{"formula": "Ba2Mg3In5", "sg": "P-4m2", "xc": "DFT (r2SCAN)", "Ba 5d contribution to N(E_F) in states per eV per Ba atom": 0.44, "In 5s contribution to N(E_F) in states per eV per In atom": 0.037, "In 5p contribution to N(E_F) in states per eV per In atom": 0.50}
{"formula": "Ba2Sn3Bi2", "sg": "C2/m", "xc": "r2SCAN+rVV10", "hyperbolic spectral bandwidth Δ(ħω) [eV]": 0.00, "average interband ε₂ between 800 and 2500 nm": 35}
{"formula": "Ba2Mg4InGa3", "sg": "P-4m2", "xc": "DFT (r2SCAN)", "ΔH_f [eV/atom]": -0.3}
{"formula": "Ti2(PO4)2(SeO4)", "sg": "Cc", "xc": "hybrid DFT (HSE06)", "calculated bandgap [eV]": 4.3}
{"formula": "FeAuTe4", "sg": "C2/m", "xc": "r2SCAN+rVV10", "iron 3d occupation number per atom": 6.6, "occupied Fe 3d band center relative to the Fermi level [eV]": -3.06, "gold 5d occupation number per atom": 9.5, "occupied Au 5d band center relative to the Fermi level [eV]": -4.98, "tellurium 5s occupation number per atom": 1.9, "occupied Te 5s band center relative to the Fermi level [eV]": -11.62}
{"formula": "BaSr9Ca2", "sg": "P4/mmm", "xc": "DFT (r2SCAN)", "D(E_F) [per eV per atom]": 0.78}
{"formula": "Na4NdSm3Se8", "sg": "R-3m", "xc": "hybrid DFT (HSE06)", "remark": "4f levels left out", "calculated bandgap [eV]": 2.5}
{"formula": "Na4Ba2SrAs4", "sg": "Immm", "xc": "r2SCAN+rVV10", "average volume per atom [Å3/atom]": 27}
{"formula": "MgSiF6 (magnesium fluosilicate)", "sg": "R-3", "xc": "DFT (r2SCAN)", "electron effective mass for density of states calculations [mₑ]": 0.57, "effective conduction band density of states (300 K) [cm^-3]": 1.1e+19, "m_h* [mₑ]": 10, "DOS effective mass m*_DOS (holes) [mₑ]": 18, "300 K effective density of valence-band states N_V [cm^-3]": 2e+21, "energy spacing of the two uppermost valence bands [eV]": 0.00}
{"formula": "Cs3MnO3", "sg": "P-1", "xc": "r2SCAN shifted to the HSE06 gap", "refractive index n at 40° from [010] (λ = 589 nm)": 1.83, "index of refraction at 589 nm along a principal axis tilted 22° from a": 1.94, "refractive index at 589 nm at 48° to the c axis": 1.97}
{"formula": "Rb2Pd3US6", "sg": "Fmmm", "xc": "DFT (r2SCAN)", "C11 [GPa]": 62.1, "C12 [GPa]": 13.2, "C13 [GPa]": 39.4, "C22 [GPa]": 33.9, "C23 [GPa]": 14.9, "C33 [GPa]": 60.1}
{"formula": "Zr5Co2Au2", "sg": "Cmce", "xc": "DFT (r2SCAN)", "CIELAB lightness": 79, "a* value": 2, "colour coordinate b*": 0.00, "CIE 1976 a,b chroma": 2}